Formula, Case, Theory, Remark, Lower bound on log₁₀(r_TiN(100)/r_Si₃N₄) at 150 °C, Lower bound on log₁₀(r_TiN(100)/r_Si₃N₄) at 250 °C, Lower bound on log₁₀(r_TiN(100)/r_Si₃N₄) at 350 °C, Upper limit of log10 of the uptake rate on TiN(100) over that on Si₃N₄ at 150 °C, Upper limit of log10 of the uptake rate on TiN(100) over that on Si₃N₄ at 250 °C, Upper limit of log10 of the uptake rate on TiN(100) over that on Si₃N₄ at 350 °C
"clean TiN(100) versus NH₂/NH-terminated amorphous Si₃N₄ (4.3 and 4.3 nm⁻², respectively)", "initial uptake of RuO4 with no inhibitor, p_precursor = 10 Pa", transition-state theory on r2SCAN+rVV10 (no better than guessing on published processes), "this method missed its lab check on sticking probabilities; first steps on ideal surfaces, not a film's selectivity; one patch of a glass that a learned potential made; the limits are for a further step that takes 1 s or no time; the slab has a lower form; this approach missed its lab check on selectivity; uptake on TiN(100) may be too high", 7.5, 6.9, 6.4, 10.4, 9.2, 8.4